DFT results

| Formula | Space group | Functional | Result |
|---|---|---|---|
| tetragonal RbAg5Se3 | P4/nbm | DFT-r2SCAN | density ρ 6.94 g cm⁻³; signed distance to the hull of all other phases (positive above) 7 meV atom⁻¹; atomisation energy per atom 2.91 eV per atom; density of states at the Fermi level 0.06 per eV per atom |
| Ba2ErBiO6 | C2/m | DFT-HSE06 | density ρ 7.99 g cm⁻³; signed distance to the hull of all other phases (positive above) -83 meV atom⁻¹ |